crystal	system	theory	remark	result
AlBr3(ads) → AlBr2(ads) + Br(ads) on the Mo(110) surface	-	harmonic transition-state theory on optB88-vdW//rev-vdW-DF2	the same calculation in rev-vdW-DF2 missed its lab check on barriers; the barrier may be too low, as DFT didn't follow the whole path; no saddle, as the path falls straight to the products; a reactant or product has no intact minimum	log10 of the backward rate constant in s⁻¹ (300 °C, per site at unit coverages) 8.4
reaction MoH2(Cp)* → MoH(Cp)* + H* on Si-terminated tetragonal MoSi2(112)	-	harmonic transition-state theory on optB88-vdW//rev-vdW-DF2	the same calculation in rev-vdW-DF2 missed its lab check on barriers	log10 of the backward rate constant in s⁻¹ (300 °C, per site at unit coverages) 4.1
the reaction TiBr3* → TiBr2* + Br* on Al-terminated Al3Ti(110)	-	harmonic transition-state theory on RPBE//rev-vdW-DF2	no saddle was found on the path	log10 of the backward rate constant in s⁻¹ (300 °C, per site at unit coverages) 12.1
reaction CH* → C* + H* on Si/Ti-terminated C54-TiSi2(131) (axes a < b < c)	-	harmonic transition-state theory on r2SCAN+rVV10//rev-vdW-DF2	the same calculation in rev-vdW-DF2 missed its lab check on barriers; the surface itself rearranges	log10 of the backward rate constant in s⁻¹ (300 °C, per site at unit coverages) 5.3
NiSi(111) surface reaction SiClN(C(CH3)(NCH(CH3)2))(CH(CH3)2) → SiN(C(CH3)(NCH(CH3)2))(CH(CH3)2) + Cl (Ni/Si termination, all species adsorbed)	-	harmonic transition-state theory on rev-vdW-DF2	this method missed its lab check on barriers	log10 of the backward rate constant in s⁻¹ (300 °C, per site at unit coverages) 2.5
the reaction W(CH3)2* → W(CH3)* + CH3* on Si-terminated tetragonal WSi2(112)	-	harmonic transition-state theory on RPBE//rev-vdW-DF2	no saddle, as the path falls straight to the products	log10 of the backward rate constant in s⁻¹ (300 °C, per site at unit coverages) 4.0
CuI(ad) + B(ad) → Cu(ad) + BI(ad) on Cu(111)	-	harmonic transition-state theory on r2SCAN+rVV10//rev-vdW-DF2	the same calculation in rev-vdW-DF2 missed its lab check on barriers; the saddle is only one stage's, and another may be higher; DFT didn't follow the whole path	log10 of the backward rate constant in s⁻¹ (300 °C, per site at unit coverages) 12.5
reaction Ru(PhEt)(chd)* → Ru(PhEt)* + chd* on Ru(10-15)	PhEt: ethylbenzene, chd: 1,3-cyclohexadiene	harmonic transition-state theory on optB88-vdW//rev-vdW-DF2	the same calculation in rev-vdW-DF2 missed its lab check on barriers	log10 of the backward rate constant in s⁻¹ (300 °C, per site at unit coverages) 1.0; log10 of the reaction probability per collision from the gas (300 °C) 0.0